Calculations on Ag₈Cu (No. 148) with HISS yield a calculated E_g of 0.00 eV.
Calculations on the (100) surface of InAl2As3 (Pmn21) (4.1 Å film) with MS0 (remark: doubtful: it includes the strain energy of another functional's geometry) yield an E_surf of 0.61 J/m².
Calculations on Nb8FeS9 (R3m) (close pair) with PBEsol yield a mean density of states in a window of roughly ±0.4 eV centred on E_F of 0.560 states/eV per atom, an electron spin polarization in an energy window around E_F of -3.22 %, a total spin magnetic moment of the cell of 2.383 Bohr magnetons and a largest local magnetic moment (spin contribution) of 2.315 Bohr magnetons.
Calculations on FeCoNi₃ (No. 8) with MACE-MPA-0 (machine-learned potential) yield an E_f of -0.04 eV/atom.